Calculated properties

| crystal | space group | system | theory | remark | result |
|---|---|---|---|---|---|
| non-crystalline Ga-Zn oxide of metal composition Ga:Zn = 5:1 | - | O atom (bonded to 3 Ga and 1 Zn; 3.95 Å from the defect) at an O vacancy with one H 2.9 Å away (charge -1; as H on metal; the missing O was bonded to 3 Ga; the metals nearest to the vacant site are Ga at 1.6 Å, Ga at 1.6 Å, Ga at 2.1 Å, Ga at 3.4 Å and Ga at 3.4 Å) | HSE06 on r2SCAN geometries | such values missed their lab check; a learned potential made the glass; metals trap two of the electrons | ¹⁷O quadrupole coupling constant (C_Q) 3.73 MHz |
| α-cristobalite SiO2(101) with 4.9 single silanols per nm² | - | reaction O-BEt2* + NH3 → O-BEt(NH2)* + C2H6 (co-reactant's ligand exchange; following O-H* + BEt3 → O-BEt2* + C2H6; the grafted B is bonded to one O of the surface), 1.63 nm² cell | r2SCAN+rVV10 | - | highest occupied orbital energy E_HOMO of the unreacted slab (vacuum level at zero) -6.78 eV; pre-reaction slab LUMO (vs. vacuum) -1.40 eV; μ_z(TS) − μ_z(initial surface) per cell with z pointing out of the surface 0.50 e Å |
| loss of H⁺ from [Pt(NO3)(H2O)3]⁺ to give [Pt(NO3)(OH)(H2O)2] in water | - | ligand, in any protonation state: nitrate | PBE0-D3(BJ)/SMD//B3LYP-D4 with 12 explicit outer waters | the same calculation in ωB97M-V/SMD missed its lab check; the method's mean absolute error on like measurements is 2.2 log units | −log K_a at 25 °C 0.4 |
| polar orthorhombic (Pca21) ZrO2 with Zn on 3.12% of the cation sites and compensating vacancies on 1.56% of the O sites | - | (001) film at -2% biaxial strain, one quasi-random Zr31ZnO63 cell, uniform polarization reversal through the tetragonal structure | HSE06 on r2SCAN+rVV10 geometries | not checked against measurements | energy barrier to polarisation reversal, ΔE_b 30.7 meV per formula unit |
| α-Al2O3 | R-3c | Ru on the Al site (Ru(Al)), charge +1, spin 1, about C1 symmetry, nucleus: O with 3 Al at 1.85 to 2.00 Å and 1 Ru at 1.96 Å, 1.96 Å from the atom with the most spin | HSE06 | - | oxygen-17 hyperfine interaction tensor eigenvalue closest to zero 2.12 MHz; ¹⁷O A-tensor eigenvalue of intermediate magnitude 3.32 MHz; principal component of A(¹⁷O) with the largest absolute value -16.4 MHz; core-polarization contribution to the ¹⁷O isotropic hyperfine coupling constant 3.84 MHz |
| α-quartz GeO2 | P3121 | Mg on the Ge site (Mg(Ge)), charge -1, spin 1/2, about C2 symmetry, nucleus: Mg with 4 O at 1.87 to 1.97 Å, part of the defect, 1.96 Å from the atom with the most spin | HSE06 | the isotropic part lacks core polarization | isotropic hyperfine constant a(²⁵Mg) 4.24 MHz; axial component b of the ²⁵Mg hyperfine tensor (A_∥ = A_iso + 2b) 0.13 MHz |
| hydroxylated monoclinic ZrO2 (-111) facet with 4.5 μ-OH groups per nm² | - | surface Zr atom (bonded to 6 O, and to C of the adsorbate; 1.6 Å below the adsorbate-free surface's top heavy atom) beside intact adsorbed hexafluorobutadiene, at a coverage of 0.75/nm² | r2SCAN+rVV10 | - | length of the shortest zirconium–oxygen bond 1.98 Å; maximum bond distance r_max(Zr–O) 2.71 Å; d(Zr–C_ads) 2.42 Å |
| cubic Fe | Im-3m | tensile axis ∥ [110], all other σ_ij = 0 | PBEsol | past the first instability in PBEsol | strain energy at 30% tensile strain 501.9 meV per atom; strain energy at 32.5% tensile strain 562.1 meV per atom; strain energy at 35% tensile strain 622.2 meV per atom; strain energy at 37.5% tensile strain 681.8 meV per atom; strain energy at 40% tensile strain 740.3 meV per atom |
| MFM capacitor at V = 0 (film: Pca21 Hf0.5Zr0.5O2 (001), both electrodes: TiN (111) with Ti termination) | - | 8 cation planes thick, ordered alloy, rock-salt TiN strained to fit the film, single domain, polarization counted from cubic fluorite, with Ge in place of all the outermost cations at its top interface, polarized away from the top interface | RPBE on r2SCAN+rVV10 geometries | the same calculation in HSE06 missed its lab check; an interface reacted; the film became distorted at an interface | Schottky barrier for electrons Φ_Bn (P away from the contact) 2.15 eV; electron barrier height for polarization directed toward the interface 0.41 eV; p-type Schottky barrier with polarisation pointing away from the interface 2.03 eV; Φ_p (P pointing toward the interface) 3.78 eV |
| Si2N2O | Cmc21 | B on Si's site, net spin 1 μB at charge 0 and 0 μB at charge -1 | r²SCAN | from an extrapolated curve; such values missed their lab check | ΔE_rel at q = 0, initial geometry q = -1 0.44 eV; electron–phonon coupling strength (Huang–Rhys factor) in charge state 0, from the geometry of charge state -1 5.8 |
| non-crystalline In-Zn oxide of metal composition In:Zn = 2:1 | - | O atom (bonded to 3 In and 1 Zn at 1.96 to 2.44 Å), pristine, quenched model 3 | HSE06 on r2SCAN geometries | such values missed their lab check; a learned potential made the glass; the sign means little, as η is near 1 | ¹⁷O quadrupole coupling constant (C_Q) -3.38 MHz |
| titanium at the coincidence-lattice interface between Rh(111) and the N-terminated (000-1) face of wurtzite-structure AlN | - | 1 solute per 0.75 nm², 4:3 surface unit cell match, twist angle 30°, AlN strain -0.1% and -0.1% | r²SCAN | this method missed its lab check; an idealized interface, with no sites tried inside the AlN | Rice-Wang embrittlement energy per solute atom, signed negative for embrittlers and positive for cohesion enhancers, solute ending up on the Rh fracture surface 0.56 eV; change in work of separation per unit area (solute on the Rh fracture surface) 0.12 J m-2 |
| diamond-cubic Ge | Fd-3m | In–vacancy pair (V(Ge)–In(Ge)), at the measured lattice, charge 0, spin 1/2, about C2h symmetry, nucleus: Ge with 4 Ge at 2.45 to 2.46 Å, 8.22 Å from the atom with the most spin, mean of 2 alike | HSE06 | probably depends on the cell's size; sensitive to the k-mesh; the isotropic part lacks core polarization | ⁷³Ge principal hyperfine coupling constant of smallest magnitude -6.46 MHz; ⁷³Ge principal hyperfine coupling constant of intermediate magnitude -6.48 MHz; largest-magnitude principal value of the ⁷³Ge hyperfine tensor -7.03 MHz |
| hydrogen-passivated Si0.5Ge0.5(100)-2×1 surface with a single H bonded to every dimer atom | - | etch step (*Si)Ge(OH)3 + H2O(g) → *SiH + Ge(OH)4(g) (H2O breaking the last Ge-Si back bond; once the site has reacted with 2 H2O), at the germanium atom originally bound to oxygen at 1.78, 1.79 and 1.80 Å and to silicon at 2.39 Å, with the 2.39 Å bond being cleaved, 1.22 nm² slab model | HSE06-D3(BJ)//r2SCAN+rVV10 with a ωB97M-V cluster correction | not checked against measurements; one random arrangement of the alloy | ΔE_ads prior to reaction (< 0 when bound) -0.43 eV |
| non-crystalline In-Ga oxide of metal composition In:Ga = 1:5 | - | Ga atom (with a share of the trapped electrons; neighbours O at 1.93, 1.96 and 2.00 Å; nearest metal Ga at 2.62 Å; 1.3 Å from the defect) at an O vacancy (charge 0; the missing O was bonded to 1 In and 2 Ga; nearest metals Ga at 1.3 Å, Ga at 1.4 Å, In at 2.6 Å, Ga at 3.3 Å and In at 3.7 Å) | LAK on r2SCAN geometries | such values missed their lab check; a learned potential made the glass | C_Q(⁷¹Ga) -22.4 MHz; quadrupolar asymmetry 0.41 |
| InGaZnO4 in the amorphous phase | - | In atom (bonded to 6 O; 3.61 Å from the defect) at an O vacancy holding one H (charge -1; as H on metal; the missing O was bonded to 2 Ga and 1 Zn; nearest metals Ga at 1.4 Å, Zn at 1.9 Å, Ga at 2.3 Å, Ga at 3.0 Å and Zn at 3.4 Å) | HSE06 on r2SCAN geometries | such values missed their lab check, which had only other elements; a learned potential made the glass; it may ionize in a larger cell; metals trap two of the electrons, and in HSE06 such forms are almost never as stable as charge +1 | ¹¹⁵In quadrupolar coupling constant C_Q 255 MHz |
| amorphous Ga-Zn oxide (Ga:Zn = 1:2) | - | Zn atom (with a share of the trapped electrons; neighbours O at 2.02, 2.06 and 2.10 Å; nearest metal Ga at 2.44 Å; 3.83 Å from the defect) at interstitial H (charge -1; as a hydroxyl; nearest metals Ga at 2.3 Å, Ga at 2.5 Å, Ga at 2.5 Å, Zn at 3.0 Å and Zn at 3.5 Å) | HSE06 on r2SCAN geometries | such values missed their lab check; a learned potential made the glass; metals trap two of the electrons, and in HSE06 such forms are almost never as stable as charge +1 | ⁶⁷Zn quadrupole coupling constant (C_Q) 30.3 MHz; quadrupolar asymmetry 0.42 |
| Mo | Im-3m | ordered Hf-for-Mo substitution (1 per 16 Mo sites), neutral Mo15Hf supercell, space group Pm-3m, uniaxial tension along [100], transverse stresses relaxed | r²SCAN | - | true tensile stress at 1% strain 3.70 GPa; true tensile stress at 2.5% strain 8.91 GPa; true tensile stress at 5% strain 16.6 GPa; true tensile stress at 7.5% strain 22.9 GPa; true tensile stress at 10% strain 27.4 GPa; true tensile stress at 12.5% strain 29.2 GPa |
| hydroxylated hexagonal La2O3(0001), with 10.0 OH per nm² | - | band of the bend of OH bonded to Hf and two La (the 2nd highest in wavenumber of 4 such; one mode per cell) at the reacting site before the step O-HfCl3* + H2O → O-HfCl2(OH)* + HCl (earlier: HfCl4 binds at O-H and loses Cl as HCl), 1.2 nm² cell | rev-vdW-DF2 | such values missed their lab check in r2SCAN+rVV10; one of several forms of this termination | harm. freq. 779 cm^-1 |
| single interstitial Ru atom in a-As2Se3 | - | charge state q = +1, electron chemical potential at midgap, average over the cells' most stable sites | r²SCAN | not checked against measurements; a learned potential made the glass; the guest binds to a flaw of the glass in some cells | dissolution energy relative to bulk Ru 0.08 eV; solution energy relative to a free Ru atom -6.20 eV |
| Pca2₁ HfO2 with Si on 3.12% and Ce on 3.12% of the cation sites | - | zero external stress, one special quasi-random Hf30SiCeO64 cell, domain-wall-free switching with interchange of the spacer and polar layers | LDA | the same calculation in r2SCAN+rVV10 missed its lab check; another path to the same state is lower; real films switch at far lower fields | intrinsic switching field from the maximum slope of the energy path, forward 17.5 MV/cm; backward intrinsic coercive field (maximum-slope estimate from the switching path) 17.7 MV/cm |
| LaLuO3 crystallized in a perovskite lattice | - | +2% biaxial strain in the (110) film plane, Pnma symmetry, axes of the pseudocubic cell with a ≤ b | LDA | the same calculation in r2SCAN+rVV10 missed its lab check; r2SCAN+rVV10 missed a lab check of how strain shifts anatase's soft mode | soft-mode frequency along the a axis 132 cm^-1; soft-mode frequency along the b axis 132 cm^-1; soft-mode frequency (E ∥ c) 90 cm^-1; fraction of the a-axis ionic permittivity due to the soft mode 0.22; relative contribution of the soft mode to the lattice dielectric constant along b 0.22; soft-mode fraction of the ionic dielectric constant along c 0.34 |
| second transition state in the aqueous cleavage of the Si-C bond of SiF3-CH=CH2 (a cluster model of a low-k film, as made or after a plasma) by OH⁻ | - | 3 further explicit waters, etchant at 1 mol/L, associative path; at this point: Si-O forms | ωB97M-V/SMD//B3LYP-D4 | - | Si-C Wiberg bond order (bond to the leaving group) 0.72; IAO atomic charge at the Si centre 1.88 e; leaving C atom charge (IAO) -0.58 e; Wiberg bond order of the Si–O bond being formed 0.07 |
| bimolecular gas-phase exchange HfI4 + In(CH3)3 → Hf(CH3)I3 + In(CH3)2I | - | - | PBE0-D3(BJ)//ωB97X-D3(BJ) | not checked against measurements | singlet TS enthalpy at 298 K with respect to the isolated reactants (step 1 of 2) -19.8 kJ/mol |